Calculated properties

Task: estimate the r2SCAN+U result for RbV3O6 (P21/m) (remark: the magnetic order is undecided).
Answer: net spin moment 0.40 μB/atom

Q: What does r2SCAN+rVV10 give for CsTl2VO4 (No. 44)?
A: The theoretical density is 6.49 g cm⁻³, the energy relative to competing phases is 14 meV/atom and the atomisation energy per atom is 4.64 eV/atom.